{"compound": "YHfZn4", "space_group": "Pmmm", "method": "DFT (r2SCAN)", "elastic constant (C44) [GPa]": 74.9, "elastic constant (C55) [GPa]": 60.8, "elastic constant (C66) [GPa]": 61.7}
{"compound": "Sm2SiO4Te", "space_group": "Pbcm", "method": "DFT (r2SCAN)", "elastic constant (C11) [GPa]": 228, "elastic constant (C12) [GPa]": 94.7, "elastic constant (C13) [GPa]": 72.1, "elastic constant (C22) [GPa]": 194, "elastic constant (C23) [GPa]": 70.8, "elastic constant (C33) [GPa]": 190}
{"compound": "GaLa2Te", "space_group": "Cmcm", "method": "r2SCAN+rVV10", "elastic constant (C44) [GPa]": 19.8, "elastic constant (C55) [GPa]": 66.4, "elastic constant (C66) [GPa]": 21.0}
{"compound": "FeScAs2O8", "space_group": "I-4m2", "method": "r2SCAN+U", "elastic constant (C11) [GPa]": 262, "elastic constant (C12) [GPa]": 71.0, "elastic constant (C13) [GPa]": 129, "elastic constant (C33) [GPa]": 364, "elastic constant (C44) [GPa]": 79.2, "elastic constant (C66) [GPa]": 40.2}
{"compound": "CaAgAl3", "space_group": "Cmcm", "method": "DFT (r2SCAN)", "elastic constant (C11) [GPa]": 112, "elastic constant (C12) [GPa]": 61.0, "elastic constant (C13) [GPa]": 30.5, "elastic constant (C22) [GPa]": 100, "elastic constant (C23) [GPa]": 59.6, "elastic constant (C33) [GPa]": 115}
{"compound": "C9H14O3", "space_group": "P-1", "method": "r2SCAN+rVV10", "elastic constant (C44) [GPa]": 4.7, "elastic constant (C55) [GPa]": 6.7, "elastic constant (C66) [GPa]": 6.9, "elastic constant (C14) [GPa]": 0.3, "elastic constant (C15) [GPa]": -5.3, "elastic constant (C16) [GPa]": 4.6}
{"compound": "Sn2HfF8", "space_group": "C2/m", "method": "r2SCAN+rVV10", "remark": "elastically unstable", "elastic constant (C11) [GPa]": 40.8, "elastic constant (C12) [GPa]": -7.2, "elastic constant (C13) [GPa]": 14.0, "elastic constant (C22) [GPa]": 109, "elastic constant (C23) [GPa]": 13.4, "elastic constant (C33) [GPa]": 24.4}
{"compound": "Ga3Zn4CuLa2", "space_group": "P-4m2", "method": "DFT (r2SCAN)", "elastic constant (C11) [GPa]": 154, "elastic constant (C12) [GPa]": 30.2, "elastic constant (C13) [GPa]": 62.4, "elastic constant (C33) [GPa]": 121, "elastic constant (C44) [GPa]": 50.9, "elastic constant (C66) [GPa]": 40.5}
{"compound": "La4SiO8", "space_group": "Pnma", "method": "DFT (r2SCAN)", "elastic constant (C11) [GPa]": 132, "elastic constant (C12) [GPa]": 86.4, "elastic constant (C13) [GPa]": 93.6, "elastic constant (C22) [GPa]": 198, "elastic constant (C23) [GPa]": 98.1, "elastic constant (C33) [GPa]": 223}
{"compound": "Pd2CaSrAs2", "space_group": "P-3m1", "method": "DFT (r2SCAN)", "elastic constant (C11) [GPa]": 149, "elastic constant (C12) [GPa]": 90.9, "elastic constant (C13) [GPa]": 37.9, "elastic constant (C33) [GPa]": 83.8, "elastic constant (C44) [GPa]": 27.9, "elastic constant (C14) [GPa]": 3.0}
{"compound": "CaCsSb", "space_group": "P4/nmm", "method": "r2SCAN+rVV10", "elastic constant (C11) [GPa]": 39.7, "elastic constant (C12) [GPa]": 6.8, "elastic constant (C13) [GPa]": 13.6, "elastic constant (C33) [GPa]": 30.9, "elastic constant (C44) [GPa]": 4.8, "elastic constant (C66) [GPa]": 17.2}
{"compound": "NbCl5", "space_group": "P21/c", "method": "r2SCAN+rVV10", "elastic constant (C46) [GPa]": 0.4}